First-principles data

a-InGaZnO₄ surface at a coverage of 6.9 OH/nm², band of the O-H stretch of weakly hydrogen-bonded OH bonded to Ga (one mode per cell) at the reacting site after the step O-HfCl3* + H2O → O-HfCl2(OH)* + HCl (earlier: HfCl4 binds at O-H and loses Cl as HCl), 1.2 nm² per periodic cell
functional: PBEsol
remark: not checked against measurements; one small patch, and a learned potential made the glass; other bonds also changed, which the equation doesn't show; the product may have lower forms
out-of-plane IR intensity per cell: 29 km/mol

Ni_W–H_ad complex in free-standing monolayer 2H-WSe₂
functional: r2SCAN+rVV10
remark: not checked against measurements
formation energy when neutral (from fcc Ni, H2 gas and bcc W): 3.22 eV

clean (110) surface of tungsten, surface W atom (bonded to 10 W, and to O and C of the adsorbate; 0.1 Å above the adsorbate-free surface's top heavy atom; one of 2 alike) beside intact adsorbed tricarbonyl(1,3-cyclohexadiene)ruthenium, coverage = 0.88/nm2
functional: r2SCAN ΔSCF on r2SCAN+rVV10 geometries
remark: its lab check passed, but had no case like this; partly dissociated, with a bond stretched by over 18%
W 4f7/2 binding energy (referenced to the Fermi level, calibrated to one measured line): 31.59 eV
W 4f7/2 CLS relative to the substrate component: 0.20 eV
initial-state contribution to the substrate-referenced tungsten 4f7/2 binding-energy shift: 0.32 eV
final-state component of the W 4f7/2 CLS (referenced to the substrate line): -0.12 eV

alpha-Al₂O₃, Si_Al–Ca_Al center, charge -1, spin 1/2, about C1 symmetry, nucleus: O with 3 Al at 1.79 to 1.91 Å, 2.3 Å from the atom with the most spin
functional: r2SCAN on HSE06 geometries
remark: this charge is never the stable one; in a test radical the isotropic part was over 25% off the all-electron value
¹⁷O isotropic hyperfine coupling constant: -92.7 MHz
anisotropic ¹⁷O hyperfine coupling constant b (A∥ = a + 2b): -10.6 MHz

diamond cubic Si (#227), Oᵢ–S_Si center, total magnetization (μB): 1 for q = +1, 0 for q = 0, metastable minimum for q = 0
functional: DD-r2SCAN
mass-weighted atomic displacement between the relaxed +1 and 0 charge states: 2.47 amu^½ Å
largest atomic displacement between the +1 and 0 charge states: 0.24 angstrom

clean InN(10-10), neutral As atom on N's site, 1.61 nm² cell
functional: HSE06-D3(BJ)//r2SCAN+rVV10
remark: r2SCAN+rVV10 missed its lab check
energy change on moving the atom from the sixth layer to the top layer: -2.05 eV
segregation energy from the sixth atomic layer to the second atomic layer, negative if favourable: -0.40 eV
E_seg (layer 6 → layer 3), negative if favorable: -0.31 eV
E(layer 4) − E(layer 6): -0.03 eV

amorphous multicomponent oxide with In, Ga and Zn cations in a mole ratio of 1:3:2, In atom (bonded to 6 O at 2.11 to 2.39 Å), pristine structure from quench run 8
functional: r2SCAN with semicore states
remark: such values missed their lab check, which had only other elements; a learned potential made the glass; the sign means little, as η is near 1
¹¹⁵In quadrupolar coupling constant C_Q: 284 MHz

bare Cu(100), ordered monolayer of the phosphonic acid C6H2F5O3P (R-PO(OH)2 → RPO3H* + ½ H2, R = pentafluorophenyl), 3.94 molecules per nm², 2 per cell
functional: rev-vdW-DF2
remark: this kind of calculation missed its lab check
monolayer height, measured from the uncoated surface's highest atom to the molecules' highest atom with H omitted: 8.3 angstrom

bare monoclinic ZrO2(-111), surface Zr atom (bonded to 6 O, and to O of the adsorbate; 1.4 Å below the adsorbate-free surface's top heavy atom; one of 2 alike) beside intact adsorbed O3, coverage 0.75 per nm²
functional: HSE06 ΔSCF on r2SCAN+rVV10 geometries
remark: its lab check passed, but had no case like this; its calibration, in a metal, may not carry over; less sure for a transition metal in a compound
E_B(Zr 3d5/2) (adsorbate-free surface E_vac = 0, calibrated to one experimental line): 186.74 eV

elementary step CH₃CH₂O* + * → CH₃CHO* + H* on Pt(111)
functional: optB88-vdW//rev-vdW-DF2
remark: not checked against measurements
ΔE of reaction with adsorbates at infinite separation: -0.30 eV

a free-standing (0001) film of 7 cation layers cut from wurtzite (P63mc) AlN, 2×2 cell, with 3 × (OH⁻ added on the positive face and H⁺ added on the negative face), doped with 1 La for Al per 33 Å² cell, dopants in the outermost cation layer at the polarization's positive face
functional: LDA on r2SCAN+rVV10 geometries
remark: the same calculation in r2SCAN+rVV10 missed its lab check; includes a lasting rearrangement of the host
energy change on moving La from the middle of the film to the given site (negative if favorable): -4.755 eV per La

breaking of the Si-O bond in a cluster model of SiO₂, SiF₃-OSi(OH)₃, on reaction with OH⁻ in the aqueous phase, 2 extra explicit H2O, [etchant] = 1 M, associative pathway
functional: r2SCAN-D4/SMD//B3LYP-D4
remark: this method missed its lab check
ΔG‡(25 °C, largest rise from reactants or any earlier minimum): 64.4 kJ/mol
log10(k_Eyring/s⁻¹) per bond at 25 °C with 1 mol/L etchant: 1.5

monoclinic As₂Se₃, point defect Sr_As, Wyckoff position 4e, coordinated by 3 Se at 2.42 Å on average
functional: DD-RSH-CAM
remark: this charge state isn't settled
nearest-neighbor Sr-Se distance (charge state +3): 3.04 angstrom
off-center distance of the Sr dopant, charge state +3: 1.42 angstrom
nearest-neighbor Sr-Se distance (charge state +1): 3.05 angstrom
off-center distance of the Sr dopant, charge state +1: 1.25 angstrom
nearest-neighbor Sr-Se distance (charge state -1): 2.97 angstrom
off-center distance of the Sr dopant, charge state -1: 0.79 angstrom

pristine GaN (10-10) facet, surface Ga atom (bonded to 3 N, and to O of the adsorbate; 0.1 Å below the adsorbate-free surface's top heavy atom) beside adsorbed atomic O, coverage = 1.01/nm2
functional: r2SCAN on r2SCAN+rVV10 geometries
net Bader charge of the gallium atom in the ground state: 1.64 e
QTAIM charge of Ga in the presence of the core hole, including the hole's charge: 1.92 e

wurtzite AlN, point defect Re_Al, charge +2, spin 1, about C3v symmetry, nucleus: N with 4 Al at 1.87 to 1.90 Å, 3.72 Å from the atom with the most spin, mean of 6 alike
functional: r2SCAN on HSE06 geometries
e²Qq/h (¹⁴N): 0.05 MHz
net unpaired spin inside the atomic Voronoi polyhedron: 0.004 electrons

ZnCl₂(100) (δ polymorph), reaction Zn(PEt3)2* + 2 Cl* → Zn vacancy + ZnCl2(PEt3)2(g) at a top Zn atom (originally bonded to 4 Cl), 1.82 nm² slab cell
functional: HSE06-D3(BJ)//r2SCAN+rVV10
remark: not checked against measurements
etch product desorption energy: 2.44 eV

a-SiO₂ surface at a coverage of 4.1 OH/nm², band of the Si-O stretch of OH bonded to Si (mixed with the motion of the slab's own bonds; the lower in wavenumber of 2 such; 2 modes per cell) at the reacting site after the step O-H* + SiH3(NiPr2) → O-SiH3* + HNiPr2, 1.5 nm² per periodic cell
functional: PBEsol
remark: not checked against measurements; one small patch, and a learned potential made the glass; the product may have lower forms; rough, from few k-points
total in-plane IR intensity per cell (both components added): 310 km/mol

aqueous conversion of [Co(NO3)2(H2O)4]⁺ (octahedral, singlet, ligand bound by 2 O) to [Co(NO3)2(H2O)3]⁺ (pentagonal bipyramidal, quintet, ligand bound by 4 O), balanced by liquid water; ligand, in any protonation state: nitrate
functional: LC-ωPBE-D3(BJ)/SMD//B3LYP-D4 with no outer waters
remark: not checked against measurements
standard free energy change ΔG° at 25 °C: 19.5 kJ/mol

the gas-phase ion-pair formation e⁻ + LaCl3(NMe3) → LaCl2(NMe3)⁺ + Cl⁻ + e⁻
functional: B2GP-PLYP-D3(BJ)//ωB97X-D3(BJ)
remark: not checked against measurements
thermochemical onset at 0 K: 7.13 eV

gaseous Cu(nacnac)(C2H4), name: (N,N'-dimethyl-2,4-pentanediiminato)(ethylene)copper
functional: ωB97M-V//ωB97X-D3(BJ)
cation energy change on optimisation from the neutral molecule's geometry: -0.11 eV

the gas-phase abstraction Hf(CH3O)4 + Br → Hf(CH3O)3(HCHO) + HBr
functional: collision-limit rate theory on r2SCAN-D4//ωB97X-D3(BJ)
remark: not checked against measurements; no saddle was found, and the real rate may be far lower
common logarithm of an upper bound on the second-order rate coefficient in cm³ molecule⁻¹ s⁻¹ at 100 °C in the infinite-pressure limit: -9.6
common logarithm of an upper bound on the second-order rate coefficient in cm³ molecule⁻¹ s⁻¹ at 200 °C in the infinite-pressure limit: -9.5
common logarithm of an upper bound on the second-order rate coefficient in cm³ molecule⁻¹ s⁻¹ at 300 °C in the infinite-pressure limit: -9.5
common logarithm of an upper bound on the second-order rate coefficient in cm³ molecule⁻¹ s⁻¹ at 400 °C in the infinite-pressure limit: -9.4

bare β-Si3N4(0001), Cl atom (bonded to Ta; Cl-Ta 2.22 Å) of intact adsorbed TaCl5, coverage 0.67 per nm²
functional: r2SCAN ΔSCF on r2SCAN+rVV10 geometries
remark: not checked against measurements; the surface is metastable, as it has a lower form; partly dissociated, with a bond stretched by over 18%; less sure, as electrons probably drifted into a level that the hole pulls down
Cl 2p3/2 CLS relative to gas-phase TaCl₅ (Cl bonded to Ta, averaged over 5 atoms): -0.48 eV
core-hole screening (final-state) term of the Cl 2p3/2 shift relative to Cl bonded to Ta in gaseous TaCl₅, a 5-atom average: -1.49 eV

product complex of the gas-phase abstraction Ir(Me-amd)(CO)2 + O → Ir(CH3NC(CH3)NCH2)(CO)2 + OH, triplet; Me-amd: N,N'-dimethylacetamidinate
functional: PW6B95-D3(BJ)//ωB97X-D3(BJ)
remark: not checked against measurements
ΔH(298 K) relative to separated reactants: -179.7 kJ/mol

4H-SiC (#186), Sc_Si–Be_Si center, 4H polytype, charge -2, spin 1/2, on the hexagonal site of Si and the quasi-cubic site of Si, about Cs symmetry, nucleus: Be with 4 C at 1.87 to 1.92 Å, part of the defect, 1.88 Å from the atom with the most spin
functional: HSE06
⁹Be Fermi contact parameter: 3.35 MHz
⁹Be dipolar HFC constant A_dip (A∥ = A_iso + 2A_dip): -0.91 MHz
⁹Be quadrupole coupling constant: 0.32 MHz
quadrupole asymmetry parameter: 0.85
net unpaired spin inside the atomic Voronoi polyhedron: 0.007 electrons
s-projected spin magnetization within the atom's PAW sphere: -0.002 electrons